DFT results

According to LC-ωPBE-D3(BJ)/SMD//B3LYP-D4, the reaction of HF with Sc(OH)F(H₂O)–OSc(OH)₂(H₂O) (model compound for Sc₂O₃) that cleaves the Sc–O linkage in aqueous solution (3 additional explicit waters, etchant concentration 1 mol L⁻¹, via initial coordination of the entering ligand to the metal, not the lowest route located) (remark: this method missed its lab check; the metal has fewer neighbors than in many solids, so may react far more easily than its film; the metal may hold too few waters; ωB97M-V's barriers on metals are below measured ones; forms with a further bridge, which can be much lower, were left out) has a free energy of activation ΔG_act (25 °C, max. rise from reactants or any prior minimum) of 50.4 kJ mol⁻¹. According to r²SCAN on HSE06 geometries, Rh on Ga's site in InGaZnO4 (P2/m) (Ga and Zn ordered in rows, charge +1, spin 1/2, about Cs symmetry, nucleus: O with 1 Ga at 1.89 Å, 1 Rh at 1.93 Å and 1 Zn at 2.06 Å, 1.93 Å from the atom with the most spin, mean of 2 alike) (remark: in a test radical the isotropic part was over 25% off the all-electron value) has a ¹⁷O isotropic hyperfine coupling constant of -49.8 MHz and a ¹⁷O dipolar hyperfine coupling T (A∥ = a_iso + 2T) of -16.8 MHz. At the HSEsol level, silicon-site zinc (Zn_Si) in quartz (silica) (P3₂21, No. 154) (lowest-energy configuration for each charge state) (remark: the supercell may bias an open shell's anisotropy; not checked against measurements) shows a dE_f/dε_∥ ((001) biaxial strain, tension positive, charge state -1, EF = E_VBM) of -48 meV/%, a rate of change of the formation energy with uniaxial-stress tensile strain along [100], q = -1, Fermi energy at the valence band edge, lowest value over orientations of -29 meV/% and a maximum strain derivative of the defect formation energy over orientations, uniaxial tension along [100], charge state -1, Fermi level at the VBM of -6 meV/%. According to ωB97X-D3(BJ), the gas-phase ligand substitution of ScBr₃ with SiH₃N(CH₃)₂, giving Sc(N(CH₃)₂)Br₂ and releasing SiH₃Br has a S(products) − S(reactants) at 298 K and 1 bar of -5.0 J/(mol K) and a ΔZPE of reaction of -1.8 kJ mol⁻¹. At the r2SCAN level, an In atom (bonded to 5 O; 3.56 Å from the defect) at an O vacancy holding one H (charge +1; as H on metal; the missing O was bonded to 4 In; nearest metals In at 2.1 Å, In at 2.2 Å, In at 2.6 Å, In at 3.0 Å and In at 3.5 Å) in a-InZnO (In:Zn = 2:1) (remark: such values missed their lab check, which had only other elements; a learned potential made the glass) shows a nuclear quadrupole interaction constant C_Q(¹¹⁵In) of 333 MHz and an electric-field-gradient (EFG) asymmetry η of 0.76. At the vdW-DF2 level, NH/Co(0001), clean surface (adsorbed without dissociation, 1.19/nm²) (remark: the same calculation in r2SCAN+rVV10 missed its lab check) shows a ΔE_ads (negative means binding) of -4.06 eV. At the r²SCAN-D4//ωB97X-D3(BJ) level, the gas-phase ion-pair formation e⁻ + Ru(chd)(CO) → Ru(CO)⁻ + chd⁺ + e⁻ (chd: 1,3-cyclohexadiene) (remark: not checked against measurements) shows an Eth (thermochemical, 0 K) of 9.23 eV. According to scalar-relativistic LDA, an isolated system of one neutral neon atom and one neutral platinum atom (lowest potential curve found, separated-atom asymptote set to zero) (remark: not checked against measurements; lacks spin-orbit coupling, which matters here) has an interatomic potential energy U(r) at r = 0.9 Å of 135.4 eV, an interatomic potential energy U(r) at r = 1 Å of 83.67 eV, an interatomic potential energy U(r) at r = 1.1 Å of 51.17 eV, an interatomic potential energy U(r) at r = 1.2 Å of 30.84 eV, an interatomic potential energy U(r) at r = 1.3 Å of 18.32 eV and an interatomic potential energy U(r) at r = 1.4 Å of 10.74 eV. At the DD-PBE0 level, a-InGaZnO (In:Ga:Zn = 5:1:3) with one O atom replaced by F (nearest neighbors of the original O atom: Ga (1.92 Å), Zn (2.14 Å), In (2.26 Å), In (2.28 Å), EF = EC, vs. ½F₂ and ½O₂) (remark: a learned potential made the glass; not checked against measurements; one site in one model) shows a formation energy in charge state +1 of -0.40 eV and a formation energy in charge state -1 of 0.46 eV. At the PBEsol level, the band of the wag of AsH2 bonded to Ge (one mode per cell) at the reacting site after the step AsH3(g) → AsH2* + H* (at the two atoms of one dimer (bare Ge and bare Ge)) on Si(001)-(2×1) surface terminated with hydrogen except at the reaction site (A_cell = 2.4 nm²) (remark: not checked against measurements; the product may have lower forms; rough, from few k-points) shows an in-plane infrared intensity Ix + Iy per cell of 82 km/mol. According to ωB97M-V/SMD//B3LYP-D4 with 12 explicit outer waters and a learned potential's vibrations, the aqueous conversion of [Ni(C4H4O6)(H2O)5] (octahedral, triplet, ligand bound by 1 carboxyl O, protonated at alcohol O ×2) to [Ni(C4H4O6)(H2O)3] (octahedral, triplet, ligand bound by 1 alcohol OH and 2 carboxyl O, protonated at alcohol O and coordinated alcohol O) (balanced by liquid water; ligand, in any protonation state: L-tartrate) (remark: not checked against measurements; unsure by about 10 kJ/mol) has a Gibbs energy change under standard-state conditions at 25 °C of 1.0 kJ mol⁻¹. At the PBEsol level, wurtzite GaN doped with 16.7% La on the cation sites ((0001) layer biaxially strained by +2%, one Ga₄₀La₈N₄₈ quasirandom cell, no configurational averaging) (remark: not checked against measurements) shows a cell parameter a of 3.382 Å and a c-axis lattice parameter of 5.252 Å. At the PBEsol level, gallium oxide (C2/m, No. 12) (monoclinic β-gallia structure with a > c > b and β = 104°, tensile loading in the [101̄] direction, all other stresses zero) (remark: past the first instability in r2SCAN) shows a true stress at 10% tensile strain of 14.2 GPa, a true stress at 10.6% tensile strain of 14.3 GPa, a true stress at 10.9% tensile strain of 14.1 GPa, a true stress at 11.2% tensile strain of 13.6 GPa and a true stress at 12.5% tensile strain of 10.8 GPa. At the binary-encounter-Bethe (BEB) theory on Hartree-Fock orbitals with an ωB97M-V threshold level, gaseous SiMe2(NHtBu) (name: (tert-butylamido)dimethylsilicon) (remark: not checked against measurements) shows an electron-impact ionisation rate coefficient for Maxwellian electrons at kT = 2 eV of 1.1e-15 m³/s, an electron-impact ionisation rate coefficient for Maxwellian electrons at kT = 3 eV of 5.7e-15 m³/s, an electron-impact ionisation rate coefficient for Maxwellian electrons at kT = 5 eV of 3.1e-14 m³/s and an electron-impact ionisation rate coefficient for Maxwellian electrons at kT = 10 eV of 1.5e-13 m³/s. At the r²SCAN with semicore states level, an O atom (bonded to 5 Zn at 2.01 to 2.13 Å) in amorphous In-Zn oxide (In:Zn = 1:5) (defect-free, quenched sample 1) (remark: such values missed their lab check; a learned potential made the glass) shows an oxygen-17 quadrupolar coupling C_Q of -1.83 MHz. At the r2SCAN level, an O vacancy with added 2 F near the interface of amorphous HfO2 on amorphous In3GaZn2O8 (0.0 Å into the amorphous HfO2 from interface 2) (remark: one site in one model; includes a wider rearrangement of the stack; a lower structure may be missing; not checked against measurements) shows a reaction energy for defect passivation using F₂ molecules as source or sink of atoms, Fermi level at the middle of the amorphous In₃GaZn₂O₈ band gap (exothermic negative) of -5.83 eV and a ΔE for passivation by 2 HF with H₂ released, negative if exothermic, EF at mid-gap of a-In₃GaZn₂O₈ of -0.19 eV.